Calculated properties

## Al1 As1 Ga2 In1 Sb3 (space group Cm)
r2SCAN+rVV10 results
remark: doubtful: it includes the strain energy of another functional's geometry
formation energy referenced to the Cm phases of Ga₂Al₂AsSb₃ and Ga₂In₂AsSb₃: 14.86 meV atom⁻¹